First-principles data

compound, space group, method, mean distance from the Cu site to its 10 nearest neighbours [Å]
Ag3CuLa2, "Cm, #8", r2SCAN meta-GGA, 3.077
Y2CuGa3, Cm, DFT (PBEsol), 2.867